Computed values

1. c-Si, substitutional selenium adjacent to substitutional antimony (Se_Si–Sb_Si), charge 0, spin 1/2, about C3v symmetry, nucleus: Si with 4 Si at 2.36 Å, 5.8 Å from the atom with the most spin, mean of 6 alike: PBEsol on HSE06 geometries (remark: probably depends on the cell's size; the isotropic part lacks core polarization) ²⁹Si a_iso -20.3 MHz, A_dip(²⁹Si) (A∥ = A_iso + 2A_dip) -0.31 MHz
2. 3C-SiC [F-43m], P on Si's site next to a vacancy of Si, 3C polytype, charge -1, spin 1, about Cs symmetry, nucleus: Si with 4 C at 1.82 to 1.91 Å, 3.67 Å from the atom with the most spin: HSE06 hybrid DFT (remark: the isotropic part lacks core polarization) ²⁹Si a_iso 12.7 MHz, A_dip(²⁹Si) (A∥ = A_iso + 2A_dip) 0.11 MHz